Computed values

[r²SCAN] amorphous InGaZnO4, O atom (neighbours Zn at 1.94 Å (which has 4 O), Zn at 1.98 Å (4 O), Zn at 2.02 Å (5 O), Zn at 2.06 Å (4 O); 3.24 Å from the defect) at an O vacancy holding one H (charge -1; as H on metal; the missing O was bonded to 2 Ga and 1 Zn; nearest metals Ga at 1.9 Å, Zn at 2.5 Å, Ga at 2.9 Å, Ga at 3.1 Å and In at 3.6 Å) (remark: not checked against measurements; a learned potential made the glass; metals trap two of the electrons, and in HSE06 such forms are almost never as stable as charge +1; includes a lasting rearrangement of the glass; without the cell's charged background, about 0.2 eV higher per unit of positive charge; with the core hole its sign may differ): O 1s binding energy shift in the initial-state approximation, relative to the O mean in the pristine film = -0.52 eV, initial-state ΔBE(O 1s) vs. the same atom without the defect = -0.65 eV